* triclinic KCaI2Br [#1], (001)-plane biaxial strain: +2%: r2SCAN frequency of the lowest Γ-point optical mode (negative values denote imaginary frequencies) 33.64 cm-1, mean high-frequency relative permittivity 2.866, directionally averaged long-wavelength refractive index 1.693
* Ga4SiO8 [C2/m], +1.5% biaxial strain in the (001) plane: PBEsol frequency of the lowest Γ-point optical mode (negative values denote imaginary frequencies) 102.9 cm-1, mean high-frequency relative permittivity 3.826, directionally averaged long-wavelength refractive index 1.956